Simulation summary

scalar-relativistic ωB97M-V gives a free pair of neutral vanadium and silver atoms (lowest electronic state found, relative to the separate atoms) (remark: not checked against measurements) an interaction energy (0.6 Å apart) of 1006.8 eV, an interaction energy (0.7 Å apart) of 560.6 eV, an interaction energy (0.8 Å apart) of 326.9 eV, an interaction energy (0.9 Å apart) of 199.5 eV, an interaction energy (1 Å apart) of 125.6 eV and an interaction energy (1.1 Å apart) of 80.55 eV.